Formula; Symmetry; Case; Theory; Result
Cu2SiSe3; Cc; +1.5% biaxial strain in the (100) plane; LC-ωPBE; "calculated lowest direct band-gap energy E_dir 6.037 eV; optical transition energy (median) 10.47 eV"
orthorhombic MgZn3STe3; Amm2; +2% uniaxial strain along [100]; DFT-r2SCAN; calculated lowest direct band-gap energy E_dir 0.948 eV